First-principles data

| compound | space group | system | method | remark | result | experiment |
|---|---|---|---|---|---|---|
| C10H8As3O6V | C2 | - | DFT (LDA) | doubtful: it includes the strain energy of another functional's geometry | formation enthalpy -0.2 eV atom⁻¹ | - |
| Cu3ScO6 | Cmmm, #65 | -0.5% uniaxial strain along [010] | DFT-r2SCAN | - | mean density of states in a window of roughly ±0.2 eV centred on EF 0.654 states/eV per atom; E_strain 0.243 meV/atom; uniaxial normal stress (compression negative) -1.302 GPa | - |
| NbHf3N4 | C2/c, #15 | - | optPBE-vdW | - | mean density of states in a window of roughly ±0.4 eV centred on EF 0.308 states/eV per atom | - |
| chalcopyrite GaCuTe2 | - | -1.5% uniaxial strain along [100] | DFT-HSE06 | - | c 12.09 Å; ρ 5.861 g/cc; average nearest-neighbour interatomic distance 2.602 Å; minimum first-shell coordination distance d_min of Te 2.590 Å; largest Te–ligand distance in the first coordination shell 2.640 Å; average strain perpendicular to the loading direction 0.527 % | unstrained GaCuTe2 (chalcopyrite, I-42d): a = 6.013, c = 11.92 Å, density = 5.99 g/cm³ |
| Pt2TiS5Se | P3m1, #156 | +1% biaxial strain in the (0001) plane | M06-SX | - | calculated band gap Eg 0.9 eV | - |
| Lu6TaO12 | R-3 | - | MACE-MPA-0 (machine-learned potential) | without LO-TO splitting | highest optical phonon frequency at Γ 730 cm-1 | - |
| Sn3PtS7Te | R3m | +1% uniaxial strain along [0001] | DFT-HSE06 | - | lattice parameter a 7.549 Å; c 17.75 Å; ρ 5.136 g/cc; average nearest-neighbour interatomic distance 2.492 Å; minimum first-shell coordination distance d_min of Sn 2.564 Å; largest Sn–ligand distance in the first coordination shell 2.857 Å | - |
| Ag3Ni | P63/mmc, #194 | - | EAM (force field) | - | modulus of rigidity (Hill average) 35.07 GPa; Young's modulus (Voigt–Reuss–Hill average) 95.41 GPa; elastic modulus C11 174.1 GPa; elastic modulus C12 99.73 GPa; elastic modulus C13 76.37 GPa; elastic modulus C33 171.9 GPa | - |